Crystal & Case & Functional & Stretched C-H bond length in the TS geometry (bond breaking) [Å] & Transition-state imaginary-mode wavenumber with immobile slab atoms, sign dropped [cm-1] & net atomic Bader charges summed over the adsorbate in the transition state [e] & ZPE correction to the forward barrier [eV] \\
\hline
reaction Ru(EtCp)2* → Ru(cyclo[C(CHCH3)CHCHCHCH])(EtCp)* + H* on Al-terminated RuAl(100) precovered with 1.9 CH3CH(CH2)CH3 per nm² & slab area 1.61 × 10⁻¹⁴ cm² per cell & rev-vdW-DF2 & 1.55 & 1288 & -0.68 & -0.18 \\